Calculated properties

* free-standing (100) slab of tetragonal (P42/nmc) ZrO2 with 8 cation layers, top and bottom surfaces each with 3 HCl added per 37 Å², Miller indices of the 3.6 × 3.6 × 5.2 Å cell: one-shot HSE06 on r2SCAN+rVV10 orbitals and geometries (remark: this method missed its lab check; some molecules are loosely bound and turn easily; sensitive to the arrangement of H; the k-mesh can miss a band edge) mean bulk-based ionization potential (IP) of the top and bottom surfaces 9.27 eV
* a free-standing (011) film of 8 cation layers cut from monoclinic (P21/c) HfO2, with 3 × (O replaced by NH) on each face per 37 Å² cell: one-shot HSE06 on r2SCAN+rVV10 orbitals and geometries (remark: this method missed its lab check; sensitive to the arrangement of H; the k-mesh can miss a band edge) mean bulk-based ionization potential (IP) of the top and bottom surfaces 6.34 eV